Ga2SSeTe (space group Cm), (010)-oriented surface, t_film = 3.9 Å by SevenNet-0+D3(BJ) (machine-learned potential) → surface energy σ 0.37 J/m²
As3BGa4Sb2 (space group R3m), (11-20)-oriented surface, t_film = 4.0 Å by GGA-PBEsol → surface energy σ 0.52 J/m²
In12ScSr3 (space group P4/mmm), Pb-for-In substitution (site 3 of 5), substituted fraction x = 1/24 by HSE06 → density of states N(E) averaged over approximately EF ± 0.4 eV 0.428 states/eV per atom
ordered Ba0.5Sr0.25Ca0.25Se0.25S0.75 (space group Pm) by DSH → computed band-gap energy 3.77 eV
LuSbO4 (space group P4/nbm) by r²SCAN (remark: doubtful: the cell is unstable against strain in DFT) → single-crystal elastic constant C11 260.2 GPa, single-crystal elastic constant C12 83.40 GPa, single-crystal elastic constant C13 112.4 GPa, single-crystal elastic constant C33 364.2 GPa, single-crystal elastic constant C44 -148.6 GPa
AlMn2Si (space group P4/mmm) by r²SCAN+rVV10 → total magnetic moment per atom 0.68 Bohr magnetons per atom
H3Lu3Se2Te (space group R32) by r²SCAN+rVV10 → orientationally averaged effective hole mass (harmonic average) 0.200 mₑ
Pb6S2Se3Te (space group P-3m1), neutral Te-on-S antisite defect, 48 atoms per supercell by DD-RSH-CAM → computed maximum gap around the Fermi energy 0.574 eV, computed electronic gap between occupied and empty levels 0.574 eV
Ag2CdP2S6, neutral P-on-S antisite defect in a sheet, 33-atom supercell, referenced to the pure elements by vdW-DF2 (remark: doubtful: it includes the strain energy of another functional's geometry) → formation energy E_f 1.85 eV
CoH6LaSr (space group F-43m), (110)-oriented surface, t_film = 10.3 Å by rMS-RPBEl → total magnetic moment per atom 0.22 Bohr magnetons per atom
PdScSi (space group Pnma) by GGA-PBEsol → cell volume per atom 16.1 Å³/atom
Ca3Zn (space group Pnma), (010) surface, 9.9 Å film by HSE06 → density of states N(E) averaged over approximately EF ± 0.2 eV 0.832 states/eV per atom
MnIrPtGa (space group I-4m2) by GGA-PBEsol → density of states N(E) averaged over approximately EF ± 0.4 eV 0.331 states/eV per atom, largest single-site spin moment (m_max) 3.473 Bohr magnetons
Sr2CaAl7 (space group P-4m2) by GGA-PBEsol → cell volume per atom 24.0 Å³/atom
Pd8AuIn2 (space group Immm), (001) surface, 12.0 Å film by r²SCAN+SOC → surface energy σ 1.52 J/m²
CdHg2S3 (space group Cmc2_1), (100)-oriented surface, t_film = 18.6 Å by PET-MAD-S 1.6 (machine-learned potential) → surface energy σ 0.20 J/m²
Al3RuSn2Y3 (space group P-62m), (10-10)-oriented surface, t_film = 6.2 Å by r²SCAN → mean nearest-neighbour distance 2.779 Å, slab thickness between the outermost nuclei 4.789 Å, minimum distance between any two atoms 2.586 Å
Cu2SiTe4Zn (space group P1) by GGA-PBEsol (remark: doubtful: the gap is so narrow that the bands may be crossed or inverted) → computed band-gap energy 0.10 eV; vs experiment: Cu2SiTe4Zn (stannite, I-42m): band gap 1.47 eV (300 K, direct)
Co4Pt5Zn (space group P4/mmm) by PBEsol+DMFT → max. long-lived d moment (PM state) 1.360 Bohr magnetons, highest instantaneous on-site magnetic moment of the d electrons 1.835 Bohr magnetons
AuIn2Ni2 (space group P3m1) by r²SCAN+SOC → density of states N(E) averaged over approximately EF ± 0.4 eV 0.538 states/eV per atom
ordered ZnS0.4Te0.6 (space group I-4m2), Hg-for-Zn substitution (next to 4 S), substituted fraction x = 1/15 by GGA-PBEsol → energy of substitution 1.03 eV
L12 PtNi3 (space group Pm-3m), (111) surface, 8.3 Å film by HSE06 (remark: doubtful) → work function 4.50 eV
Cu2GeSeTe2 (space group Imm2), (100)-oriented surface, t_film = 4.2 Å by HSE12s (remark: doubtful: this k-mesh is coarse for a metal) → valence band maximum below the vacuum level 5.40 eV
ordered Li4Sr0.5Ca0.5Bi2 (space group P2/m) by GGA-PBEsol → D_calc 5.175 g/cm3, mean nearest-neighbour distance 2.883 Å, a 8.255 Å, cell length b 4.768 Å, cell parameter along the c axis 8.753 Å, conventional unit cell angle β 108.3 deg
BaS3Y2 (space group P-3m1) by MACE-MPA-0 (machine-learned potential) → G_VRH 37.73 GPa, Hill Young's modulus EH 95.56 GPa, single-crystal elastic constant C11 117.7 GPa, single-crystal elastic constant C12 38.35 GPa, single-crystal elastic constant C13 51.39 GPa, single-crystal elastic constant C33 96.34 GPa
SrRhGa (space group P4/nmm), (100) surface, 17.4 Å film by HISS → work function 2.73 eV
Pd3Au2Mg (space group Cmmm) by r²SCAN → D_calc 12.76 g/cm3, mean nearest-neighbour distance 2.745 Å, a 4.137 Å, cell length b 12.39 Å, cell parameter along the c axis 7.486 Å, average nearest-neighbor distance around Mg (CN = 12) 2.809 Å
MgSn2As2 (space group R-3m) by MACE-MPA-0 (machine-learned potential) → lowest ω_opt(Γ) (< 0 if imaginary) 46.73 cm⁻¹
Pt3Zn2, (0001) film, parent-cubic {111} orientation, thickness of about 11 Å, with replacement of the outermost platinum by nickel by WC → density of states N(E) averaged over approximately EF ± 0.2 eV 0.728 states/eV per atom
ordered Mg0.25Zn0.75Se0.75Te0.25 (space group R3m), (11-20)-oriented surface, t_film = 8.2 Å by HSE06 → E_vac − E_CBM 3.33 eV
tungsten monoboride (WB) (space group C2/c), S-for-B substitution, substituted fraction x = 1/14 by r²SCAN → a 3.169 Å, cell length b 8.348 Å, cell parameter along the c axis 3.219 Å, mean dopant–neighbour distance over the 2 closest atoms 2.295 Å, relative change in volume per atom 2.918 %
Au2InSn (space group Pmmn) by PET-OMAD-S (machine-learned potential) → E_form -0.22 eV per atom